We ran LAK on r²SCAN geometries on an O atom (bonded to 2 In and 2 Zn; 3.19 Å from the defect) at interstitial H (charge +1; as a hydroxyl; nearest metals In at 2.6 Å, Zn at 2.6 Å, Ga at 2.7 Å, In at 2.8 Å and Zn at 2.8 Å) in low-density a-InGaZnO$_4$ (ρ = 5.24 g/cm³) (remark: such values missed their lab check; a learned potential made the glass) and found that its quadrupole coupling C_Q of ¹⁷O is 2.26 MHz.
We ran r²SCAN+rVV10 on HCHO/a-SiO$_2$ with 4.1 surface OH groups per nm² (intact molecule, surface coverage 0.69 nm^-2) (remark: one small patch, and a learned potential made the glass; the surface is metastable, as it has a lower form; at best metastable, as a reacted form is lower in r2SCAN+rVV10) and found that its net Bader charge on the adsorbate is 0.04 e and its vacuum level shift on adsorption is 0.27 eV.
When the aqueous species Zn(CH$_3$O$_3$S)(H$_2$O)$_5$⁺ (octahedral, singlet, ligand bound by 1 sulfuryl O; ligand, in any protonation state: methanesulfonate) is calculated with B3LYP-D4/C-PCM with no outer waters, the O-H bond length of the most positive H is 0.971 Å, the zero-point energy is 459.1 kJ/mol and the coordination number of Zn is 6.
When interstitial O in amorphous In-Ga-Zn oxide (In:Ga:Zn = 3:2:1) (at a site where it rests at charge 0 as a peroxide ion, with O bonded to In at 2.35 Å, In at 2.38 Å, In at 2.44 Å, and O bonded to In at 2.13 Å, In at 2.17 Å, In at 2.43 Å, Fermi level at the conduction band minimum, against ½O2) is calculated with HSE06 (relaxed in HSE06) (remark: a learned potential made the glass; not checked against measurements, and a related check on crystals missed; one site in one model), the formation energy (charge 0) is 1.21 eV, the formation energy (charge -1) is 0.15 eV and the formation energy (charge -2) is -0.99 eV.
We ran r²SCAN on V migration by the interstitial mechanism in diamond-cubic Ge (Fd-3m) (path: the lowest for long-range travel, charge +2) (remark: this method missed its lab check) and found that its migration volume (positive if pressure raises the barrier) is 9.2 Å³, its slope of the migration barrier with tensile biaxial strain in the (001) plane is -53 meV/%, its slope of the migration barrier with tensile strain under uniaxial stress along [110] (minimum over orientations) is -35 meV/% and its slope of the migration barrier with tensile strain under uniaxial stress along [110] (maximum over orientations) is -17 meV/%.
We ran RPBE//rev-vdW-DF2 on SiH$_2$Cl surface species on a Mo$_3$Si(110) slab with silicon termination (remark: the same calculation in rev-vdW-DF2 missed its lab check) and found that its formation energy (against SiH4(g), HCl(g) and H2(g)) is -1.35 eV.
We ran rev-vdW-DF2 on SiHI3 adsorbed on Si-terminated MnP-type RhSi(011) (axes b < a < c) (remark: this method missed its lab check on binding energies; some starts fell apart, so it may be short-lived) and found that its harmonic free energy of adsorption at 10 Pa (200 °C) is 0.46 eV, its harmonic free energy of adsorption at 10 Pa (300 °C) is 0.72 eV and its harmonic free energy of adsorption at 10 Pa (400 °C) is 0.98 eV.
When SiClF surface species on a NbSi$_2$(10-12) slab with silicon termination is calculated with optB88-vdW//rev-vdW-DF2 (remark: the same calculation in rev-vdW-DF2 missed its lab check), the formation energy (against HF(g), SiH4(g), HCl(g) and H2(g)) is -2.59 eV.
We ran RPBE-D3//r²SCAN+rVV10 on SF$_4$ on fluorinated monoclinic HfO$_2$(-111) with 18.3 F/nm² (intact molecule, surface coverage 0.76 nm^-2) (remark: not checked against measurements; partly dissociated, with a bond stretched by over 18%; the surface is metastable, as it has a lower form; at best metastable, as a reacted form is lower in r2SCAN+rVV10; a bond of the surface opens) and found that its adsorption energy (negative if bound) is -0.39 eV.
We ran r²SCAN with a full core hole on an O atom (neighbours In at 2.10 Å (which has 6 O), In at 2.11 Å (6 O), In at 2.17 Å (6 O), Zn at 2.34 Å (5 O)) in amorphous mixed oxide of indium, gallium and zinc in the atomic proportions 4:2:3 (quenched, defect-free, sample ID 2, 1 eV broadening applied, energy calibrant: measured ZnO peak) (remark: not checked against measurements; a learned potential made the glass) and found that its peak cross-section of the O K-edge absorption (1st of 2 peaks) is 0.98 Mb and its peak cross-section of the O K-edge absorption (2nd of 2 peaks) is 0.89 Mb.
We ran r²SCAN-D4//ωB97X-D3(BJ) on gaseous IrO2F (name: fluorodioxoiridium) (remark: not checked against measurements) and found that its adiabatic ionization energy is 10.53 eV, its vertical electron affinity is 2.12 eV, its adiabatic electron affinity is 2.53 eV and its anion vertical detachment energy is 2.72 eV.
When the etch step (*Ge)2(*SiH)SiF + HF(g) + H2O(g) → (*Ge)(*SiH)SiF2 + *GeH + H2O(g) (HF breaking the Si-Ge back bond, with H2O as the proton's relay; Ge in place of two of the site's Si neighbours) on Si(100) 2×1 with both atoms of every dimer bearing one H (1.18 nm² surface cell) is calculated with HSE06-D3(BJ)//r²SCAN+rVV10 (remark: r2SCAN+rVV10 missed its lab check on barriers; a higher saddle may lie on the way; the saddle covers only a later part of the step), the activation barrier (from the adsorbed state) is 1.18 eV and the transition-state energy (relative to the separated reactants) is 0.41 eV.